Calculated properties

HISS predicts that a (0001) slab of WCuAl in P3_112 (10.6-Å-thick slab) has a density of states N(E) averaged over approximately EF ± 0.2 eV of 0.430 states/eV per atom. PBEsol gives a (010) slab of MgIn2 in Cm (8.4-Å-thick slab) a work function of 3.6 eV. HISS gives vanadium at the Ti position in TiNi7 in Fm-3m (site fraction 1/4) a maximum local spin moment of 2.084 Bohr magnetons. r2SCAN gives La2Cu3CdSn4 in P-4m2 a length of lattice vector a of 4.487 Å, a c-axis length of 11.24 Å, a crystal density of 7.742 g/cm^3, an average nearest-neighbor distance ⟨dNN⟩ of 2.783 Å and an avg. distance from Cd to its 4 NNs of 2.776 Å. HSE06 predicts that a (100) slab of Ir2Co in C2/m (9.3-Å-thick slab) has a net magnetic moment μ of 1.3 μ_B/atom. r2SCAN+rVV10 predicts that a neutral Si-on-Al antisite (8-fold site) in Fe2AlSi in Pm-3m (32-atom cell) has a density of states N(E) averaged over approximately EF ± 0.4 eV of 0.740 states/eV per atom. MGGAC predicts that a sheet of Hf2ZrS4Se2 in C2 (1 layer) has an IP of 6.8 eV. PBEsol gives Mn2CoB2 in Cmmm a length of lattice vector a of 2.904 Å, a cell length b of 10.40 Å and a c-axis length of 2.850 Å. PBEsol predicts that Zn at the Co position (Zn_Co) in Sc3Co2Pd in P4/mmm (site fraction 1/8) (remark: doubtful) has a net spin magnetisation per cell of 2.248 Bohr magnetons. r2SCAN gives W4Mo4CoNi in P1 an avg. distance from Ni to its 14 NNs of 2.865 Å. MACE-MPA-0 (machine-learned potential) gives a neutral vacant O site (Va_O) (next to 2 Nb) in LiBa3Nb2O9 in P-3m1 (relative to the pure elements, supercell of 45 atoms) an E_f of 0.0 eV. PET-OMat-S (machine-learned potential) gives a neutral vacant Zn site (Va_Zn) in MgCu2Zn4 in I4/mmm (relative to the pure elements, supercell of 28 atoms) an E_f of 0.4 eV. r2SCAN predicts that CoAl5 in P-3m1 has a density of states N(E) averaged over approximately EF ± 0.2 eV of 0.398 states/eV per atom, an electron spin polarization in an energy window around EF of -23.91 % and a maximum local spin moment of 1.005 Bohr magnetons. PET-OMat-S (machine-learned potential) gives LaPdCuGa in R3m an average volume per atom of 21 Å3/atom. PET-OMAD-S (machine-learned potential) predicts that a (110) slab of Ag3CuAl2 in P4mm (8.6-Å-thick slab) has a surface formation energy of 1.1 J m-2. LDA gives a (010) slab of Pt5Al in Cmmm (11.7-Å-thick slab) (remark: doubtful) a density of states N(E) averaged over approximately EF ± 0.2 eV of 0.811 states/eV per atom. PET-OMat-S (machine-learned potential) predicts that CrAu8 in I4/mmm has an average volume per atom of 18 Å3/atom. PBEsol predicts that ScAu8Ga2 in C2/m has a Debye temperature from elastic constants of 163.4 K. HSE06 gives Zn3HgSe2Te2 in Amm2 a calculated energy gap of 1.2 eV. r2SCAN predicts that Cd substituting for Al in YAlGe in I4/mmm (1 in 10) has a ΔE_sub of 0.3 eV. TM gives Co substituting for Ru in MgRuAs in P4/nmm (1 in 8) a density of states N(E) averaged over approximately EF ± 0.4 eV of 0.510 states/eV per atom. HSE06 predicts that a neutral Al-on-La antisite in LaMnAl3 in Pm-3m (40-atom cell, from the pure elements) (remark: doubtful: it includes the strain energy of another functional's geometry) has an E_f of 3.8 eV. vdW-DF-C09 predicts that Au at the In position (Au_In) in rock-salt InTe (site fraction 1/16) (remark: doubtful: it includes the strain energy of another functional's geometry) has a ΔE_sub of 0.8 eV. LDA gives a 2D sheet of Fe2Ga2S5 (remark: doubtful: the cells may be in different spin or electronic states, so their differences needn't come from the stated change) a density of states N(E) averaged over approximately EF ± 0.4 eV of 0.479 states/eV per atom.